Formula  Symmetry  Functional  Volume [Å³/atom]
W2GaC  R3m  HSE06 hybrid DFT  13